conversion of one adsorbed N2H4 to 2 adsorbed NH2 species on the iridium (111) surface precovered by CO at an areal density of 7.8 per nm², 1.03 nm² cell by harmonic transition-state theory on optB88-vdW//rev-vdW-DF2 (remark: the same calculation in rev-vdW-DF2 missed its lab check on clean surfaces' barriers; the layer rearranges into a higher form than its reference, and a lower one may exist; the saddle is mainly another motion than the bond's breaking) => log10 of the forward rate constant in s⁻¹ (200 °C) 9.0, log10 of the forward rate constant in s⁻¹ (300 °C) 9.9, log10 of the forward rate constant in s⁻¹ (400 °C) 10.6, log10 of the backward rate constant in s⁻¹ (300 °C, per site at unit coverages) 2.2
reaction Rh(acac)(cod)* → Rh(cyclo[CCH2CH2CHCHCH2CH2CH])(acac)* + H* on Rh(100), acac: acetylacetonate, cod: 1,5-cyclooctadiene by harmonic transition-state theory on optB88-vdW//rev-vdW-DF2 (remark: the same calculation in rev-vdW-DF2 missed its lab check on barriers) => log10 of the forward rate constant in s⁻¹ (200 °C) 12.0, log10 of the forward rate constant in s⁻¹ (300 °C) 12.2, log10 of the forward rate constant in s⁻¹ (400 °C) 12.3, log10 of the backward rate constant in s⁻¹ (300 °C, per site at unit coverages) 6.0, log10 of the reaction probability per collision from the gas (300 °C) 0.0
reaction Ru(CH3)Cp(CO)2* + H* → RuCp(CO)2* + CH4* on Ru(0001) precovered with 10.1 H per nm², 1.59 nm² cell by harmonic transition-state theory on optB88-vdW//rev-vdW-DF2 (remark: the same calculation in rev-vdW-DF2 missed its lab check on clean surfaces' barriers; the search may have missed a lower arrangement of the layer; may be too fast, as any rise to the separated fragments isn't counted) => log10 of the forward rate constant in s⁻¹ (200 °C, per site at unit coverages) 2.5, log10 of the forward rate constant in s⁻¹ (300 °C, per site at unit coverages) 4.5, log10 of the forward rate constant in s⁻¹ (400 °C, per site at unit coverages) 6.0
CH3CH2I* dissociation to CH3CHI* and H* on the Mo(110) surface with 2.3 preadsorbed EtCp ligands per nm², 1.75 nm² cell by harmonic transition-state theory on r2SCAN+rVV10//rev-vdW-DF2 (remark: the same calculation in rev-vdW-DF2 missed its lab check on clean surfaces' barriers; may be too fast, as any rise to the separated fragments isn't counted; a reactant or product has no intact minimum; further bonds break past the saddle) => log10 of the forward rate constant in s⁻¹ (200 °C) 2.7, log10 of the forward rate constant in s⁻¹ (300 °C) 4.4, log10 of the forward rate constant in s⁻¹ (400 °C) 5.5